## amorphous InGaZnO4 of low density (4.75 g/cm³), In atom (neighbours O at 2.09, 2.16, 2.18, 2.35 and 2.39 Å; nearest metal In at 3.15 Å; 2.32 Å from the defect) at an O vacancy (charge +1; the missing O was bonded to 3 In and 1 Ga; nearest metals In at 2.3 Å, Ga at 2.3 Å, In at 2.4 Å, In at 2.5 Å and In at 3.6 Å)
LAK on r2SCAN geometries results
remark: a learned potential made the glass; this form is never the stable one in HSE06
local s spin magnetization inside the PAW sphere: 0.037 electrons
p-orbital spin population in the atom's PAW sphere: 0.040 electrons
d-orbital spin population in the atom's PAW sphere: 0.009 electrons